Computed values

* C2 Te1 Zn5 [No. 189]: DFT (PBE) energy of formation 0.34 eV/atom
* Co1 Mn2 Ni1 [No. 47]: AM05 (remark: doubtful: it includes the strain energy of another functional's geometry) energy of formation -0.03 eV/atom
* B6 Co12 Dy1 [No. 166]: DFT (PBE) energy of formation -0.35 eV/atom
* zinc-blende SnSb: vdW-DF-cx energy of formation 0.26 eV/atom
* SnGe3C4 [C2/m]: DFT-LDA (remark: doubtful: it includes the strain energy of another functional's geometry) energy of formation 0.62 eV/atom
* In3Ga2AlSb6 [Cm]: MACE-MPA-0+D3(BJ) (machine-learned potential) energy of formation -0.06 eV/atom
* NbW2CN2 [P-6m2]: SCAN (remark: doubtful: it includes the strain energy of another functional's geometry) energy of formation -0.60 eV/atom
* Al1 As1 In1 P1 [No. 156]: SCAN (remark: doubtful: it includes the strain energy of another functional's geometry) energy of formation -0.44 eV/atom
* Au1 Cl6 Ga1 K2 [No. 225]: SevenNet-0 (machine-learned potential) energy of formation -1.26 eV/atom
* Hf1 O6 Sn1 Sr2 [No. 225]: r2SCAN meta-GGA (remark: doubtful: it includes the strain energy of another functional's geometry) energy of formation -3.14 eV/atom
* Ba1 Co2 Ge2 O7 [No. 63]: PBE+U energy of formation -2.13 eV/atom
* Nb2 O13 Pt4 V2 [No. 44]: PBE+U energy of formation -1.65 eV/atom
* Ge2 Sc2 Se5 [No. 164]: DFT-LDA energy of formation -1.03 eV/atom
* CdAs [Fm-3m]: LAK (remark: doubtful: it includes the strain energy of another functional's geometry) energy of formation 0.17 eV/atom
* B2 O6 Pb1 V1 [No. 148]: DFT (PBEsol) energy of formation -2.18 eV/atom
* Ga1 Ni2 Tm6 [No. 71]: DFT (PBE) energy of formation -0.40 eV/atom
* In3GaTe2Se2 [P3m1]: PBE+D3(BJ) energy of formation -0.34 eV/atom
* Cu1 W1 [No. 129]: PET-MAD-S 1.6 (machine-learned potential) energy of formation 0.31 eV/atom
* FeNiGe2 [Pmc21]: PET-OMat-S (machine-learned potential) energy of formation -0.17 eV/atom
* Ge1 Si5 [No. 156]: r2SCAN meta-GGA (remark: doubtful: it includes the strain energy of another functional's geometry) energy of formation 0.01 eV/atom
* ordered Cd0.5Zn0.5O [No. 166]: DFT-LDA energy of formation -1.30 eV/atom
* O6 Pb2 Sn1 Ti1 [No. 123]: rSCAN (remark: doubtful: it includes the strain energy of another functional's geometry) energy of formation -2.11 eV/atom
* ordered Ge0.375Si0.625 [No. 15]: DFT (PBE) energy of formation 0.02 eV/atom
* Ag1 S1 Sc1 Te1 [No. 25]: AM05 energy of formation -0.91 eV/atom
* Bi2Te3-type In2Te3 [R-3m]: PBE+rVV10L (remark: doubtful: it includes the strain energy of another functional's geometry) energy of formation -0.23 eV/atom; vs experiment: In2Te3 (ZnS type, F-43m): formation enthalpy = -199 kJ/mol (298 K)
* C3 Ge1 Hf3 Sn1 [No. 156]: PET-OMat-S (machine-learned potential) energy of formation 0.10 eV/atom
* Se6 Ta1 Te2 W3 [No. 25]: DFT-LDA (remark: doubtful: it includes the strain energy of another functional's geometry) energy of formation -0.51 eV/atom
* O10 P2 Sr1 V2 [No. 43]: PBE+U energy of formation -2.82 eV/atom
* AlTaS4 [I41md]: DFT-LDA (remark: doubtful: it includes the strain energy of another functional's geometry) energy of formation -0.98 eV/atom
* H2 Na5 P6 Sb5 [No. 8]: SCAN (remark: doubtful: it includes the strain energy of another functional's geometry) energy of formation -0.10 eV/atom
* In4Se3S [P3m1]: MACE-MPA-0+D3(BJ) (machine-learned potential) energy of formation -0.52 eV/atom
* B6 Fe4 Ir4 La3 [No. 42]: DFT (PBEsol) energy of formation -0.54 eV/atom